Simulation summary

compound  space group  functional  formation energy [eV/atom]
strontium aluminum niobate  P4/mmm  HSE06  -3.0